We ran HSE06 on r²SCAN geometries on P63mc 4H-SiC with 6.25% Cd occupancy of the C sublattice (3.0×10²¹ cm⁻³) (neutral dopants periodically arranged on hexagonal sites (4 Si neighbors, symmetry 3m), undoped lattice constants from r2SCAN, SOC omitted) (remark: not checked against measurements; the structure may be peculiar to so small a cell; another form is close in energy, and other methods may prefer it) and found that its calculated mean energy of the third-lowest impurity band in the gap (above the valence band edge) is 3.33 eV, its calculated bottom of the third-lowest impurity band in the gap (above the valence band edge) is 3.01 eV, its calculated top of the third-lowest impurity band in the gap (above the valence band edge) is 3.81 eV, its filling of the third-lowest impurity band in the gap is 0.0 %, its share on Cd of the third-lowest impurity band in the gap is 29 % and its share on Cd's neighbors of the third-lowest impurity band in the gap is 28 %.